* 14.1GeO2–5.4Nb2O5–2.7Al2O3–77.8TeO2 glass (mol%): r2SCAN+rVV10 (remark: a learned potential made the glass) material density 5.237 g cm⁻³, E-modulus 51.4 GPa, mean cationic coordination number ⟨CN⟩ 4.24, avg. bond length 1.924 Å, formation energy E_f -1.47 eV/atom
* amorphous As37Sb23S40: r2SCAN+rVV10 (remark: a learned potential made the glass) material density 4.213 g cm⁻³, E-modulus 20.2 GPa, mean coordination number 2.63, avg. bond length 2.481 Å, formation energy E_f -0.0520 eV/atom
* 71.1HfO2–11.1Ta2O5–17.8SiO2 glass (mol%): r2SCAN+rVV10 (remark: a learned potential made the glass) material density 7.856 g cm⁻³, E-modulus 114 GPa, mean cationic coordination number ⟨CN⟩ 5.82, avg. bond length 2.026 Å, formation energy E_f -3.43 eV/atom
* amorphous Al52P27B21 oxide: r2SCAN+rVV10 (remark: a learned potential made the glass) material density 2.491 g cm⁻³, E-modulus 74.5 GPa, mean cationic coordination number ⟨CN⟩ 4.00, avg. bond length 1.649 Å, formation energy E_f -2.83 eV/atom
* amorphous Fe68P17Si15: DFT (r2SCAN) (remark: a learned potential made the glass) material density 6.716 g cm⁻³, mean coordination number 11.9, avg. bond length 2.550 Å, formation energy E_f -0.141 eV/atom
* 89.5ZrO2–7.2Al2O3–3.3Sc2O3 glass (mol%): r2SCAN+rVV10 (remark: a learned potential made the glass) material density 5.160 g cm⁻³, E-modulus 140 GPa, mean cationic coordination number ⟨CN⟩ 6.21, avg. bond length 2.098 Å, formation energy E_f -3.62 eV/atom
* 33.3La2O3–52HfO2–14.7ZrO2 glass (mol%): r2SCAN+rVV10 (remark: a learned potential made the glass) material density 7.354 g cm⁻³, E-modulus 106 GPa, mean cationic coordination number ⟨CN⟩ 6.55, avg. bond length 2.309 Å, formation energy E_f -3.75 eV/atom
* 49.3Ta2O5–19.4HfO2–17.9SiO2–13.4ZrO2 glass (mol%): r2SCAN+rVV10 (remark: a learned potential made the glass) material density 7.045 g cm⁻³, E-modulus 95.6 GPa, mean cationic coordination number ⟨CN⟩ 5.62, avg. bond length 1.965 Å, formation energy E_f -3.14 eV/atom
* Ge38Sb15Se26Te21 glass: r2SCAN+rVV10 (remark: a learned potential made the glass) material density 5.288 g cm⁻³, E-modulus 28.4 GPa, mean coordination number 2.96, avg. bond length 2.624 Å, formation energy E_f -0.0289 eV/atom
* 78.6La2O3–21.4SiO2 glass (mol%): r2SCAN+rVV10 (remark: a learned potential made the glass) material density 5.960 g cm⁻³, E-modulus 76.7 GPa, mean cationic coordination number ⟨CN⟩ 6.27, avg. bond length 2.401 Å, formation energy E_f -3.62 eV/atom
* 46.9SnO2–38.9ZnO–14.3In2O3 glass (mol%): r2SCAN+rVV10 (remark: a learned potential made the glass) material density 6.509 g cm⁻³, E-modulus 111 GPa, mean cationic coordination number ⟨CN⟩ 5.39, avg. bond length 2.075 Å, formation energy E_f -1.72 eV/atom
* Fe66B24C10 glass: DFT (r2SCAN) (remark: a learned potential made the glass) material density 7.052 g cm⁻³, mean coordination number 11.4, avg. bond length 2.383 Å, formation energy E_f 0.0811 eV/atom
* Al0.63Si0.37O0.988N0.465 glass: r2SCAN+rVV10 (remark: a learned potential made the glass) material density 2.949 g cm⁻³, E-modulus 157 GPa, mean cationic coordination number ⟨CN⟩ 4.21, avg. bond length 1.778 Å, formation energy E_f -2.44 eV/atom
* Si0.89Sr0.11O0.171N1.146 glass: r2SCAN+rVV10 (remark: a learned potential made the glass) material density 3.192 g cm⁻³, E-modulus 195 GPa, mean cationic coordination number ⟨CN⟩ 4.37, avg. bond length 1.914 Å, formation energy E_f -1.34 eV/atom
* Hf0.85Zr0.09Sc0.06O0.788N0.788 glass: r2SCAN+rVV10 (remark: a learned potential made the glass) material density 9.424 g cm⁻³, E-modulus 157 GPa, mean cationic coordination number ⟨CN⟩ 5.91, avg. bond length 2.145 Å, formation energy E_f -2.69 eV/atom
* 73.4HfO2–14.6Sc2O3–12Al2O3 glass (mol%): r2SCAN+rVV10 (remark: a learned potential made the glass) material density 7.260 g cm⁻³, E-modulus 148 GPa, mean cationic coordination number ⟨CN⟩ 5.89, avg. bond length 2.059 Å, formation energy E_f -3.66 eV/atom
* 54HfO2–24.1Al2O3–21.9La2O3 glass (mol%): r2SCAN+rVV10 (remark: a learned potential made the glass) material density 6.607 g cm⁻³, E-modulus 117 GPa, mean cationic coordination number ⟨CN⟩ 5.90, avg. bond length 2.172 Å, formation energy E_f -3.59 eV/atom
* 74.3ZnO–9.3In2O3–16.4SiO2 glass (mol%): r2SCAN+rVV10 (remark: a learned potential made the glass) material density 5.271 g cm⁻³, E-modulus 84.6 GPa, mean cationic coordination number ⟨CN⟩ 4.38, avg. bond length 1.973 Å, formation energy E_f -1.87 eV/atom
* amorphous Ge38Te34.1Se27.9: a learned potential mass density ρm 4.880 g cm⁻³, number density of atoms 31.55 atoms/nm³, mean coordination number 2.804
* Ge44Sb17Se39 glass: r2SCAN+rVV10 (remark: a learned potential made the glass) material density 5.072 g cm⁻³, E-modulus 36.0 GPa, mean coordination number 3.09, avg. bond length 2.536 Å, formation energy E_f -0.0540 eV/atom
* 68.4HfO2–26.3Al2O3–5.3Ta2O5 glass (mol%): r2SCAN+rVV10 (remark: a learned potential made the glass) material density 7.394 g cm⁻³, E-modulus 151 GPa, mean cationic coordination number ⟨CN⟩ 5.70, avg. bond length 2.004 Å, formation energy E_f -3.47 eV/atom
* amorphous Hf30Zr30Ta28La12 oxide: r2SCAN+rVV10 (remark: a learned potential made the glass) material density 7.335 g cm⁻³, E-modulus 111 GPa, mean cationic coordination number ⟨CN⟩ 6.29, avg. bond length 2.132 Å, formation energy E_f -3.50 eV/atom
* amorphous La35Zr35Al30 oxide: r2SCAN+rVV10 (remark: a learned potential made the glass) material density 5.234 g cm⁻³, E-modulus 111 GPa, mean cationic coordination number ⟨CN⟩ 6.03, avg. bond length 2.215 Å, formation energy E_f -3.59 eV/atom
* As14S44Te24Se18 glass: r2SCAN+rVV10 (remark: a learned potential made the glass) material density 3.923 g cm⁻³, E-modulus 15.5 GPa, mean coordination number 2.19, avg. bond length 2.386 Å, formation energy E_f 0.0670 eV/atom
* Co69Fe16B15 glass: DFT (r2SCAN) (remark: a learned potential made the glass) material density 8.306 g cm⁻³, mean coordination number 12.4, avg. bond length 2.452 Å, formation energy E_f 0.0323 eV/atom
* amorphous In41Ge25Ga19Sn15 oxide: r2SCAN+rVV10 (remark: a learned potential made the glass) material density 5.969 g cm⁻³, E-modulus 100 GPa, mean cationic coordination number ⟨CN⟩ 5.25, avg. bond length 2.024 Å, formation energy E_f -1.81 eV/atom
* Ge22Si20Te51Se7 glass: r2SCAN+rVV10 (remark: a learned potential made the glass) material density 4.622 g cm⁻³, E-modulus 19.5 GPa, mean coordination number 2.81, avg. bond length 2.572 Å, formation energy E_f -0.000978 eV/atom
* As39Ge17Sb11Se33 glass: r2SCAN+rVV10 (remark: a learned potential made the glass) material density 4.862 g cm⁻³, E-modulus 27.2 GPa, mean coordination number 2.86, avg. bond length 2.501 Å, formation energy E_f -0.0283 eV/atom
* 67.1HfO2–15.6Al2O3–17.3TiO2 glass (mol%): r2SCAN+rVV10 (remark: a learned potential made the glass) material density 7.424 g cm⁻³, E-modulus 162 GPa, mean cationic coordination number ⟨CN⟩ 5.90, avg. bond length 2.025 Å, formation energy E_f -3.55 eV/atom
* amorphous B44Mg30Al26 oxide: r2SCAN+rVV10 (remark: a learned potential made the glass) material density 2.580 g cm⁻³, E-modulus 77.8 GPa, mean cationic coordination number ⟨CN⟩ 4.03, avg. bond length 1.753 Å, formation energy E_f -2.85 eV/atom
* 52.6SnO2–30.4MgO–10.5In2O3–6.4Ga2O3 glass (mol%): r2SCAN+rVV10 (remark: a learned potential made the glass) material density 5.805 g cm⁻³, E-modulus 122 GPa, mean cationic coordination number ⟨CN⟩ 5.44, avg. bond length 2.059 Å, formation energy E_f -2.03 eV/atom
* 83.7ZnO–16.3Al2O3 glass (mol%): r2SCAN+rVV10 (remark: a learned potential made the glass) material density 4.706 g cm⁻³, E-modulus 91.5 GPa, mean cationic coordination number ⟨CN⟩ 4.12, avg. bond length 1.920 Å, formation energy E_f -2.07 eV/atom